tetragonal CdSiTe$_3$ (P4$_2$/mnm)
functional: HSE06 with spin-orbit coupling
Rashba-like share of the spin pattern at the bottom of the conduction band (HSE06 hybrid functional): 0.00 %
ΔE$_{valley}$ (VBM, HSE06): 0.000 meV
HSE06 lowest direct band gap minus fundamental band gap, both including spin–orbit coupling: 0.03 eV

monoclinic bismuth dioxide (C2/c)
functional: HSE06 with spin-orbit coupling
Rashba-like share of the spin pattern at the bottom of the conduction band (HSE06 hybrid functional): 0.00 %
ΔE$_{valley}$ (VBM, HSE06): 0.000 meV
HSE06 lowest direct band gap minus fundamental band gap, both including spin–orbit coupling: 0.09 eV